When HfSi7C4Ge4 in P3m1 is calculated with rev-vdW-DF2, the density of states within about 0.4 eV of the Fermi level is 0.294 states/eV per atom.

When TaAsBr in P-3m1 is calculated with LDA, the density of states within about 0.4 eV of the Fermi level is 0.448 states/eV per atom.

When Ti5Ge3 in P63/mcm (+2% biaxial strain in the (0001) plane, other dimensions held) is calculated with LDA, the density of states within about 0.4 eV of the Fermi level is 0.749 states/eV per atom.

When SnW2MoS8 in P3m1 (-1% uniaxial strain along [11-20]) is calculated with PBE+D3(BJ), the density of states within about 0.4 eV of the Fermi level is 0.083 states/eV per atom, the energy relative to the unstrained cell is 1.190 meV/atom and the uniaxial stress, positive in tension is -1.916 GPa.

When InAl5N3As3 in P3m1 is calculated with GGA-PBEsol, the density of states within about 0.4 eV of the Fermi level is 0.205 states/eV per atom.

We ran PBE+rVV10L on MoW2Se9 in Cmmm and found that its density of states within about 0.4 eV of the Fermi level is 0.782 states/eV per atom.

We ran GGA-PBEsol on IrPt4Al7 in P2/m (at 16 GPa) and found that its density of states within about 0.4 eV of the Fermi level is 0.310 states/eV per atom.

We ran r²SCAN on Ti6CN5 in C2/m (+2% biaxial strain in the (100) plane) and found that its density of states within about 0.4 eV of the Fermi level is 0.360 states/eV per atom, its energy relative to the unstrained cell is 13.55 meV/atom and its mean in-plane stress, positive in tension is 11.27 GPa.